Simulation summary

Within revPBE+D3, w-BN (P63mc) (-2.4% biaxial strain in the (0001) plane) is found to have a calculated energy gap of 5.15 eV. In the lab, unstrained BN (hexagonal, P63/mmc) shows a band gap of 6.4 eV (approximate).

Within optB88-vdW, TaPt2Si (Pmc21) (uniaxially strained by +1.5% along [001]) is found to have a calculated energy gap of 0.00 eV.

Mo2W2S7Se (P3m1) ((0001)-plane biaxial strain: +2%, cell clamped out of plane) was studied in GFN1-xTB (tight binding) (remark: doubtful: it relaxed to a cell whose proportions differ from the given one's by over 8%), where its CBM effective mass equals 0.80 m₀.

Ga2InN3 (Immm) was studied in PET-MAD-S 1.6 (machine-learned potential), where its cell volume per atom equals 10.5 Å3/atom.